Nb$_2$V$_5$Cu$_3$ in Pmma by r²SCAN => mass density 7.53 g/cc, energy relative to competing phases 42 meV per atom, cohesive energy E$_c$ 4.79 eV per atom, electronic DOS g(E$_F$) 1.10 per eV per atom